Crystal  Symmetry  System  Theory  Remark  Result
Ba2Nd2Cu2Ti2O11  P4/mmm  -  r2SCAN meta-GGA  4f moments left out  total magnetic moment per atom 0.00 μB per atom
LaPtNbO6  P-1  -  r2SCAN meta-GGA  -  cell volume per atom 12.7 Å³ per atom
TiCr2AlC2  P63/mmc  double counting: fixed, bands: r2scan, kelvin: 600  r²SCAN+DMFT at 600 K with a fixed double counting  -  share of the density of states projected onto magnetic ions at the poorer gap edge in dynamical mean-field theory (0 if there is no gap or a wide band sets it) 0.00 %
SrGa2GeN4  Cc  -  r2SCAN meta-GGA  -  cell volume per atom 13.0 Å³ per atom
Rb2PbSn  C2/c  (10-1) surface  r²SCAN+rVV10  -  surface formation energy 0.30 J m-2
CoGe  Pnma  -  r2SCAN meta-GGA  -  cell volume per atom 13.1 Å³ per atom
PrH3  C2/m  -  r2SCAN meta-GGA  -  B_0 77 GPa
Mn2GaSi  P4/mmm  -  r2SCAN meta-GGA  -  mass per unit volume 6.65 g/cm^3; E_hull (compound itself excluded from the hull) 94 meV per atom; cohesive energy of the solid 3.70 eV/atom; density of states at the Fermi level 0.54 per eV per atom